Computed values

According to r²SCAN, ordered Hf₀.₅Zr₀.₅Tc [No. 225] has a shear modulus of 74 GPa and a Young's modulus of 197 GPa.
At the r2SCAN+U level, Mn<sub>21</sub>O<sub>40</sub> [P1] shows a shear modulus of 66 GPa and a Young's modulus of 167 GPa.
At the r²SCAN level, Hf<sub>6</sub>OZr<sub>3</sub> [Cmc2<sub>1</sub>] shows a shear modulus of 67 GPa and a Young's modulus of 170 GPa.
At the r2SCAN+rVV10 level, GeHgSe [P2<sub>1</sub>/m] shows a shear modulus of 11 GPa and a Young's modulus of 30 GPa.
At the r²SCAN level, Bi<sub>4</sub>La<sub>2</sub>O<sub>9</sub> [C2] shows a shear modulus of 30 GPa and a Young's modulus of 81 GPa.
According to r2SCAN+rVV10, Pt<sub>3</sub>Rh<sub>2</sub>Se<sub>10</sub> [P-3m1] has a shear modulus of 29 GPa and a Young's modulus of 75 GPa.
At the r2SCAN+rVV10 level, In<sub>2</sub>S<sub>6</sub>Zn<sub>3</sub> [P3m1] shows a shear modulus of 26 GPa and a Young's modulus of 68 GPa.
According to GGA-PBEsol, LiHg3 [P63/mmc] has a shear modulus of 13 GPa and a Young's modulus of 35 GPa.
According to r²SCAN, Ru2Si [Pnma] has a shear modulus of 111 GPa and a Young's modulus of 294 GPa.
At the r2SCAN+U level, BaF<sub>48</sub>Mn<sub>23</sub> [P1] shows a shear modulus of 24 GPa and a Young's modulus of 64 GPa.
According to r²SCAN, hausmannite (trimanganese tetraoxide) has a shear modulus of 48 GPa and a Young's modulus of 130 GPa.
According to r²SCAN, L12 GaPt<sub>3</sub> has a shear modulus of 87 GPa and a Young's modulus of 234 GPa.
At the r2SCAN+U level, Al<sub>15</sub>Cu<sub>8</sub>O<sub>32</sub>Pd [C2/m] shows a shear modulus of 91 GPa and a Young's modulus of 236 GPa.
At the r²SCAN level, Al<sub>10</sub>O<sub>16</sub>Zn [R3m] shows a shear modulus of 115 GPa and a Young's modulus of 292 GPa.
According to r2SCAN+rVV10, Br<sub>48</sub>Er<sub>7</sub>Na<sub>24</sub>Sb [P-1] has a shear modulus of 10 GPa and a Young's modulus of 27 GPa.
According to r²SCAN, Ga3O3(AsO4) [R3m] has a shear modulus of 66 GPa and a Young's modulus of 175 GPa.
At the r²SCAN level, Sc5Mo2 [I4/mmm] shows a shear modulus of 45 GPa and a Young's modulus of 114 GPa.
According to r²SCAN, matlockite-type calcium bromide fluoride has a shear modulus of 18 GPa and a Young's modulus of 44 GPa.
At the r2SCAN+rVV10 level, Ba<sub>2</sub>HSb [P4/nmm] shows a shear modulus of 22 GPa and a Young's modulus of 55 GPa.
At the r2SCAN+U level, Cr<sub>8</sub>GaO<sub>48</sub>Te<sub>8</sub>Y<sub>7</sub> [P-1] shows a shear modulus of 78 GPa and a Young's modulus of 203 GPa.
According to r²SCAN, Ga<sub>4</sub>La<sub>3</sub> [Immm] has a shear modulus of 34 GPa and a Young's modulus of 85 GPa.
According to r2SCAN+rVV10, Pd<sub>5</sub>S<sub>2</sub> [C2/c] has a shear modulus of 29 GPa and a Young's modulus of 81 GPa.
At the r2SCAN+rVV10 level, BaCu<sub>2</sub>SnSe<sub>4</sub> (copper barium tin selenide) [Ama2] shows a shear modulus of 23 GPa and a Young's modulus of 58 GPa.
According to r2SCAN+rVV10, AgH<sub>7</sub>C<sub>5</sub>O<sub>2</sub> [P2<sub>1</sub>/c] has a shear modulus of 8 GPa and a Young's modulus of 20 GPa.